Q: What does DFT-r2SCAN give for an O atom (bonded to 1 In, 1 Ga and 1 Zn at 1.83 to 2.18 Å) in amorphous InGaZnO4 (cooled at 270 K/ps) (defect-free, quenched sample 7) (remark: such values missed their lab check; a learned potential made the glass)?
A: The ¹⁷O QCC (C_Q) is -3.67 MHz and the η (EFG) is 0.85.